First-principles data

compound	symmetry	system	functional	result
Cd5SeTe4	No. 139	+2% axial strain along [110] at fixed cross-section	GGA-PBEsol	DOS near EF (about ±0.2 eV) 0.448 states/eV per atom; strain energy 2.897 meV/atom; stress along the uniaxial loading direction (positive for tension) 1.868 GPa
Nb2CO	R-3m	+2% uniaxial strain along [1-100], other dimensions held	GGA-PBEsol	DOS near EF (about ±0.2 eV) 0.306 states/eV per atom; average electron speed at the Fermi level 7.050 10⁵ m/s; strain energy 5.611 meV/atom; stress along the uniaxial loading direction (positive for tension) 7.973 GPa